DFT results

SevenNet-0 (machine-learned potential) gives B8HfNbTaTi in Pmmm, #47 a shear modulus (Hill average) of 100.6 GPa, a Young's modulus (Hill average) of 268.7 GPa, a highest zone-centre vibration of the computed cell of 722.8 cm⁻¹ and an energy of mixing from Ti2TaNbB8 and Hf2TaNbB8 in the Pmmm structure of 0.830 meV/atom.

MACE-MPA-0 (machine-learned potential) predicts that Pb2SnS2Se in P3m1 has a shear modulus (Hill average) of 19.49 GPa, a Young's modulus (Hill average) of 51.01 GPa, an elastic constant C11 of 72.41 GPa, an elastic constant C12 of 28.53 GPa, an elastic constant C13 of 35.27 GPa and an elastic constant C33 of 58.20 GPa.

PET-MAD-S 1.6 (machine-learned potential) predicts that PdSi2Ti in P2_1/m, #11 has a shear modulus (Hill average) of 31.70 GPa and a Young's modulus (Hill average) of 87.61 GPa.

GGA-PBEsol gives AlGaO3 in R3, #146 a shear modulus (Hill average) of 108.5 GPa, a Young's modulus (Hill average) of 273.2 GPa, an elastic constant C11 of 411.3 GPa, an elastic constant C12 of 149.5 GPa, an elastic constant C13 of 80.29 GPa and an elastic constant C33 of 298.5 GPa.

r²SCAN gives ScZnAlO4 in R3m a shear modulus (Hill average) of 75.00 GPa, a Young's modulus (Hill average) of 199.1 GPa, an elastic constant C11 of 296.7 GPa, an elastic constant C12 of 141.1 GPa and an elastic constant C13 of 134.2 GPa.

MACE-MPA-0 (machine-learned potential) predicts that CGePbSi in P3m1, #156 has a shear modulus (Hill average) of 20.27 GPa, a Young's modulus (Hill average) of 55.15 GPa, an elastic constant C11 of 103.5 GPa, an elastic constant C12 of 47.93 GPa, an elastic constant C13 of 38.93 GPa and an elastic constant C33 of 134.6 GPa.

MACE-MPA-0 (machine-learned potential) predicts that ordered Mg0.25Cd0.75Cu2 in P-4m2, #115 has a shear modulus (Hill average) of 35.55 GPa, a Young's modulus (Hill average) of 94.07 GPa, a highest zone-centre vibration of the computed cell of 272.2 cm⁻¹, an energy of mixing from MgCu2 and CdCu2 in the Fd-3m structure of -10.82 meV/atom, a Poisson's ratio (Hill average) of 0.323 and a longitudinal speed of sound in a polycrystal of 4.093 km/s.

PET-OMat-S (machine-learned potential) predicts that Al6AsP3Sb2 in C2, #5 has a shear modulus (Hill average) of 36.60 GPa, a Young's modulus (Hill average) of 92.75 GPa, a highest zone-centre vibration of the computed cell of 396.6 cm⁻¹, an energy of mixing from Al3As2Sb and Al3P2Sb in the I-4m2 structure of 1.374 meV/atom, a Poisson's ratio (Hill average) of 0.267 and a Vickers hardness (empirical estimate) of 5.526 GPa.

SevenNet-0 (machine-learned potential) predicts that Li3NaO12Ta4 in R32, #155 has a shear modulus (Hill average) of 81.37 GPa, a Young's modulus (Hill average) of 201.4 GPa, a highest zone-centre vibration of the computed cell of 891.7 cm⁻¹, a Poisson's ratio (Hill average) of 0.238, a longitudinal speed of sound in a polycrystal of 5.779 km/s and a transverse speed of sound in a polycrystal of 3.390 km/s.

PET-OMat-S (machine-learned potential) predicts that HfZrNiP in P21/m has a shear modulus (Hill average) of 87.76 GPa, a Young's modulus (Hill average) of 221.7 GPa, a Poisson's ratio (Hill average) of 0.263, a longitudinal speed of sound in a polycrystal of 5.489 km/s, a transverse speed of sound in a polycrystal of 3.112 km/s and an elastic Debye temperature of 404.9 K.

PET-MAD-S 1.6+D3(BJ) (machine-learned potential) predicts that AlAsInP in Pmm2, #25 has a shear modulus (Hill average) of 34.46 GPa, a Young's modulus (Hill average) of 88.56 GPa, a Poisson's ratio (Hill average) of 0.285, a longitudinal speed of sound in a polycrystal of 5.157 km/s, a transverse speed of sound in a polycrystal of 2.828 km/s and an elastic Debye temperature of 326.1 K.

GGA-PBEsol gives B2SbAs in P-4m2 a shear modulus (Hill average) of 102.5 GPa, a Young's modulus (Hill average) of 239.4 GPa, an energy of mixing from BSb and BAs in the F-43m structure of 59.23 meV/atom, a Poisson's ratio (Hill average) of 0.167, a longitudinal speed of sound in a polycrystal of 6.666 km/s and a transverse speed of sound in a polycrystal of 4.214 km/s.

GGA-PBE gives CoGeIrSi in P2_1, #4 (remark: doubtful) a shear modulus (Hill average) of 64.38 GPa, a Young's modulus (Hill average) of 171.2 GPa, a Poisson's ratio (Hill average) of 0.330, a longitudinal speed of sound in a polycrystal of 4.764 km/s, a transverse speed of sound in a polycrystal of 2.400 km/s and an elastic Debye temperature of 340.1 K.

PET-MAD-S 1.6 (machine-learned potential) predicts that C4Ge2Si5Sn in Pm, #6 has a shear modulus (Hill average) of 68.41 GPa, a Young's modulus (Hill average) of 172.5 GPa, a highest zone-centre vibration of the computed cell of 928.5 cm⁻¹, a Poisson's ratio (Hill average) of 0.261, a longitudinal speed of sound in a polycrystal of 6.896 km/s and a transverse speed of sound in a polycrystal of 3.925 km/s.

PET-OMat-S (machine-learned potential) gives ordered Sn0.625Ge0.125Si0.25 in I-42m, #121 a shear modulus (Hill average) of 28.42 GPa, a Young's modulus (Hill average) of 70.09 GPa, a highest zone-centre vibration of the computed cell of 309.1 cm⁻¹, an energy of mixing from Ge3Si and Sn3Si in the P-4m2 structure of 7.412 meV/atom, a Poisson's ratio (Hill average) of 0.233 and a Vickers hardness (empirical estimate) of 4.292 GPa.

GGA-PBE gives AsIn3PSb in Imm2, #44 (remark: doubtful) a shear modulus (Hill average) of 23.01 GPa, a Young's modulus (Hill average) of 59.29 GPa, a Poisson's ratio (Hill average) of 0.288, a Vickers hardness (empirical estimate) of 3.474 GPa, a longitudinal speed of sound in a polycrystal of 3.873 km/s and a transverse speed of sound in a polycrystal of 2.112 km/s.

SevenNet-0+D3(BJ) (machine-learned potential) gives Cl2N2NbSb in R3m, #160 a shear modulus (Hill average) of 9.32 GPa, a Young's modulus (Hill average) of 26.14 GPa, an elastic constant C11 of 68.29 GPa, an elastic constant C12 of 59.31 GPa, an elastic constant C13 of 29.60 GPa and an elastic constant C33 of 49.04 GPa.

GGA-PBE gives Al2As2In2PSb in Pm, #6 a shear modulus (Hill average) of 30.59 GPa, a Young's modulus (Hill average) of 77.41 GPa, a highest zone-centre vibration of the computed cell of 384.9 cm⁻¹, an energy of mixing from InAlPAs and InAlSbAs in the Pmn21 structure of 15.22 meV/atom, a Poisson's ratio (Hill average) of 0.265 and a Vickers hardness (empirical estimate) of 4.619 GPa.

GGA-PBEsol gives PbSSe3Sn3 in P4/mmm, #123 a shear modulus (Hill average) of 30.60 GPa, a Young's modulus (Hill average) of 78.08 GPa, a highest zone-centre vibration of the computed cell of 126.4 cm⁻¹, a Poisson's ratio (Hill average) of 0.276, a longitudinal speed of sound in a polycrystal of 3.869 km/s and a transverse speed of sound in a polycrystal of 2.152 km/s.

MACE-MPA-0 (machine-learned potential) gives LaNb2O8Y in P2, #3 a shear modulus (Hill average) of 55.18 GPa, a Young's modulus (Hill average) of 145.8 GPa, a highest zone-centre vibration of the computed cell of 750.4 cm⁻¹, an energy of mixing from YNbO4 and LaNbO4 in the P2/c structure of 9.030 meV/atom, a Poisson's ratio (Hill average) of 0.322 and a longitudinal speed of sound in a polycrystal of 6.132 km/s.

SevenNet-l3i5 (machine-learned potential) predicts that Co2Ge3Hf3 in Cmcm, #63 has a shear modulus (Hill average) of 43.22 GPa, a Young's modulus (Hill average) of 118.8 GPa, a Poisson's ratio (Hill average) of 0.375, a longitudinal speed of sound in a polycrystal of 4.401 km/s, a transverse speed of sound in a polycrystal of 1.969 km/s and an elastic Debye temperature of 261.3 K.

PET-OMAD-S (machine-learned potential) gives ordered Sc0.5In0.5N in R-3m, #166 a shear modulus (Hill average) of 102.8 GPa, a Young's modulus (Hill average) of 258.6 GPa, an elastic constant C11 of 353.4 GPa, an elastic constant C12 of 110.0 GPa, an elastic constant C13 of 87.65 GPa and an elastic constant C33 of 328.9 GPa.

GGA-PBE predicts that PbSnTe2 in P4/mmm, #123 has a shear modulus (Hill average) of 25.59 GPa, a Young's modulus (Hill average) of 63.30 GPa, an energy of mixing from SnTe and PbTe in the Fm-3m structure of 5.768 meV/atom, a Poisson's ratio (Hill average) of 0.237, a longitudinal speed of sound in a polycrystal of 3.241 km/s and a transverse speed of sound in a polycrystal of 1.903 km/s.

PET-MAD-S 1.6 (machine-learned potential) predicts that Al9GaIn2N12 in P31m, #157 has a shear modulus (Hill average) of 106.3 GPa, a Young's modulus (Hill average) of 267.9 GPa, a highest zone-centre vibration of the computed cell of 815.6 cm⁻¹ and an energy of mixing from GaAl3N4 and InAl3N4 in the P3m1 structure of -3.542 meV/atom.

GGA-PBEsol gives AlN3Sc2 in Immm, #71 a shear modulus (Hill average) of 159.7 GPa, a Young's modulus (Hill average) of 386.3 GPa, a Poisson's ratio (Hill average) of 0.210, a longitudinal speed of sound in a polycrystal of 10.08 km/s, a transverse speed of sound in a polycrystal of 6.111 km/s and an elastic Debye temperature of 924.5 K.

MACE-MPA-0 (machine-learned potential) gives Be3O4Zn in Amm2, #38 a shear modulus (Hill average) of 72.37 GPa and a Young's modulus (Hill average) of 188.3 GPa.

MACE-MPA-0 (machine-learned potential) gives Ga3NP2 in Cmc2_1, #36 a shear modulus (Hill average) of 39.26 GPa, a Young's modulus (Hill average) of 98.44 GPa, an energy of mixing from GaN and GaP in the P63mc structure of 139.4 meV/atom, a Poisson's ratio (Hill average) of 0.254, a Vickers hardness (empirical estimate) of 5.928 GPa and a longitudinal speed of sound in a polycrystal of 5.108 km/s.

PET-OMAD-S (machine-learned potential) gives Se4Y2Zn spinel a shear modulus (Hill average) of 22.02 GPa, a Young's modulus (Hill average) of 58.50 GPa, an elastic constant C11 of 81.94 GPa, an elastic constant C12 of 44.15 GPa, an elastic constant C44 of 24.39 GPa and a Poisson's ratio (Hill average) of 0.328.

GGA-PBEsol predicts that ordered Si0.125Ge0.875 in P-43m, #215 has a shear modulus (Hill average) of 49.14 GPa, a Young's modulus (Hill average) of 120.0 GPa, an energy of mixing from Si and Ge in the Fd-3m structure of 8.149 meV/atom, a Poisson's ratio (Hill average) of 0.221, a Vickers hardness (empirical estimate) of 7.420 GPa and a longitudinal speed of sound in a polycrystal of 5.276 km/s.

PET-MAD-S 1.6 (machine-learned potential) gives B3InN4 in P-43m, #215 a shear modulus (Hill average) of 131.5 GPa, a Young's modulus (Hill average) of 342.3 GPa, a highest zone-centre vibration of the computed cell of 1035 cm⁻¹ and an energy of mixing from BN and InN in the F-43m structure of 754.4 meV/atom.

MACE-MPA-0 (machine-learned potential) predicts that CCr6N3Ti2 in C2, #5 has a shear modulus (Hill average) of 73.33 GPa, a Young's modulus (Hill average) of 191.5 GPa, a highest zone-centre vibration of the computed cell of 613.1 cm⁻¹, an energy of mixing from Ti8CN3 and Cr8CN3 in the C222 structure of -29.78 meV/atom, a Poisson's ratio (Hill average) of 0.306 and a longitudinal speed of sound in a polycrystal of 6.475 km/s.

PET-OMat-S (machine-learned potential) gives AgCuInPd in P3m1, #156 a shear modulus (Hill average) of 23.93 GPa, a Young's modulus (Hill average) of 66.00 GPa, an elastic constant C11 of 102.1 GPa, an elastic constant C12 of 72.20 GPa, an elastic constant C13 of 85.91 GPa and an elastic constant C33 of 163.5 GPa.